First-principles data

At the rev-vdW-DF2 level, O in place of one Si atom 4.5 Å below the Si-terminated hexagonal MoSi2(10-11) surface (O relaxes off the site) shows a distance between O and the closest Mo atom of 2.20 Å.